Task: estimate the PET-OMAD-S (machine-learned potential) result for hcp rhenium (#194) (-0.75% isotropic strain within the (0001) plane).
Answer: total energy per atom referenced to zero strain 2.625 meV/atom and half-trace of the in-plane stress tensor (compression negative) -3.711 GPa

Task: estimate the GGA-PBEsol result for Ga3Al2As4Sb (#160) (+1.6% isotropic strain within the (0001) plane).
Answer: total energy per atom referenced to zero strain 5.255 meV/atom and half-trace of the in-plane stress tensor (compression negative) 2.224 GPa

Q: What does rigid-ion Morse (force field) give for SnGe2SiO8 (Immm) (+3% uniaxial strain along [001])?
A: The total energy per atom referenced to zero strain is 9.403 meV/atom and the uniaxial stress (tension positive) is 9.905 GPa.

Task: estimate the GFN1-xTB (tight binding) result for InGa2AlP4 (Amm2) (-3% biaxial strain in the (100) plane).
Answer: total energy per atom referenced to zero strain 17.95 meV/atom and half-trace of the in-plane stress tensor (compression negative) -4.267 GPa

Q: What does PET-OMat-S (machine-learned potential) give for Y3Sc3FeSb2 (Amm2) (-1% uniaxial strain along [010])?
A: The total energy per atom referenced to zero strain is 0.491 meV/atom and the uniaxial stress (tension positive) is -0.656 GPa.

Q: What does PET-OMat-S (machine-learned potential) give for an atomically thin sheet of Sc2PCl2I (-1.5% equibiaxial in-plane strain)?
A: The total energy per atom referenced to zero strain is 2.542 meV/atom and the mean in-plane stress (σxx + σyy)/2 (negative in compression) is -1.216 N/m.

Task: estimate the PBE+D3(BJ) result for In3GaTe2Se2 (#8) (-1% [100] uniaxial strain).
Answer: total energy per atom referenced to zero strain 0.353 meV/atom and uniaxial stress (tension positive) -0.244 GPa

Task: estimate the Stillinger-Weber (force field) result for Zn5SeTe4 (#44) (under biaxial strain of +2.25% in the (001) plane, other dimensions fixed).
Answer: total energy per atom referenced to zero strain 11.21 meV/atom and half-trace of the in-plane stress tensor (compression negative) 2.797 GPa

Q: What does PET-OMAD-S+D3(BJ) (machine-learned potential) give for Bi3AlO6 (R3) (+3% biaxial strain in the (0001) plane, other dimensions held)?
A: The total energy per atom referenced to zero strain is 23.98 meV/atom and the half-trace of the in-plane stress tensor (compression negative) is 8.563 GPa.

Q: What does PET-OMat-S (machine-learned potential) give for TaNbC2 (#174) (+2.4% isotropic strain within the (0001) plane)?
A: The total energy per atom referenced to zero strain is 21.95 meV/atom and the half-trace of the in-plane stress tensor (compression negative) is 11.61 GPa.

Task: estimate the SevenNet-l3i5 (machine-learned potential) result for Hf3ZrN4 (R-3m) (+1% biaxial strain in the (10-10) plane).
Answer: total energy per atom referenced to zero strain 3.007 meV/atom and half-trace of the in-plane stress tensor (compression negative) 4.046 GPa

Task: estimate the SevenNet-0 (machine-learned potential) result for Mg2SnSiO6 (#146) (+3% isotropic strain within the (0001) plane).
Answer: total energy per atom referenced to zero strain 22.27 meV/atom and half-trace of the in-plane stress tensor (compression negative) 11.22 GPa